According to r2SCAN+rVV10, the reaction MoCl5 → MoCl4* + Cl* (dissociative adsorption) on clean (110) surface of Cu (1.08 nm² surface cell) has a Bader charge of the reacting Cu atom at the transition state of 0.21 e, a Bader charge of the reacting Mo atom at the transition state of 1.34 e and a Bader charge of the reacting Cl atom at the transition state of -0.55 e.